monoclinic SiSe2 [#14], aluminum at the silicon position, site 4e at 0.36 0.2 0.36 / HSE06 (remark: further charges may be stable) / charge-state transition level (0/-1) referenced to the VBM 0.60 eV / charge-state transition level (0/-1) under the CBM 2.64 eV
orthorhombic ordered Cd0.2Zn0.8Te0.8Se0.2 [#44], nitrogen at the selenium position / r²SCAN+rVV10 with HSE06 band edges / charge-state transition level (0/-1) referenced to the VBM 0.04 eV / charge-state transition level (0/-1) under the CBM 1.98 eV
orthorhombic BaB2Se6 [#64], boron-site vacancy / r²SCAN with HSE06 band edges (remark: further charges may be stable) / charge-state transition level (0/-1) referenced to the VBM 0.78 eV / charge-state transition level (0/-1) under the CBM 1.93 eV
monoclinic Ga2O3, complex of aluminum at the gallium position and sulfur at the oxygen position / HSE06 (remark: Al_Ga–S_O(+6) can rearrange into a lower defect; Al_Ga–S_O(+6) may not be converged; the host may rearrange around Al_Ga–S_O(+4); the host may rearrange around Al_Ga–S_O(+6)) / charge-state transition level (+6/+4) referenced to the VBM 0.50 eV / charge-state transition level (+6/+4) under the CBM 3.68 eV
tetragonal CdCuAgSiS4 [#82], aluminum at the silicon position / r²SCAN with HSE06 band edges / charge-state transition level (0/-1) referenced to the VBM 0.17 eV / charge-state transition level (0/-1) under the CBM 1.95 eV
orthorhombic Sc2TeS2 [#71], chlorine at the sulfur position / r²SCAN+rVV10 with HSE06 band edges (remark: further charges may be stable) / charge-state transition level (+1/0) referenced to the VBM 1.50 eV / charge-state transition level (+1/0) under the CBM 0.03 eV
monoclinic NbGaO4 [#12], tungsten at the niobium position / r²SCAN with HSE06 band edges (remark: further charges may be stable) / charge-state transition level (+1/0) referenced to the VBM 4.12 eV / charge-state transition level (+1/0) under the CBM 1.00 eV
cubic ordered Sr0.25Ca0.75O [#221], nitrogen at the oxygen position, site 1b at 0.5 0.5 0.5 / HSE06 / charge-state transition level (+1/0) referenced to the VBM 0.91 eV / charge-state transition level (+1/0) under the CBM 4.12 eV / charge-state transition level (0/-1) referenced to the VBM 2.14 eV / charge-state transition level (0/-1) under the CBM 2.89 eV